Simulation summary

crystal	symmetry	case	theory	result
NaLi2MoO4	P-421m	-	r²SCAN	volume 9.2 Å³/atom
Pd4ZnO8	R-3m	-	r²SCAN	density of states within about 0.4 eV of the Fermi level 0.568 states/eV per atom
ordered In0.8Al0.2P0.2Sb0.8	No. 160	-	r²SCAN	density of states within about 0.2 eV of the Fermi level 0.030 states/eV per atom
C12H12N2S2	No. 2	under 3 GPa pressure	rVV10	calculated band gap 2.04 eV
delafossite YCuO2	No. 166	biaxial ε∥ = +3%, (0001) plane	r²SCAN	energy relative to the unstrained cell 15.85 meV/atom; mean in-plane stress, positive in tension 5.516 GPa
PtNi2In	No. 119	-	MACE-MPA-0 (machine-learned potential)	formation energy -0.19 eV/atom
ordered WSe1.5Te0.5	No. 160	-	r²SCAN+rVV10	electron effective mass 0.45 m_e
C6H12N2PdS4	No. 2	under 4.5 GPa pressure	rVV10	hole mass (harmonic mean over directions) 2.100 m_e
Mg2GaSbN4	No. 31	-	r²SCAN	volume 12.8 Å³/atom
Co5Al4Ge	P4/mmm	no spin	BEEF-vdW	density of states within about 0.4 eV of the Fermi level 0.632 states/eV per atom
LuCu5	No. 191	-	PET-OMat-S (machine-learned potential)	bulk modulus 115 GPa
Co2B	P63/mmc	-	MACE-MPA-0 (machine-learned potential)	formation energy -0.08 eV/atom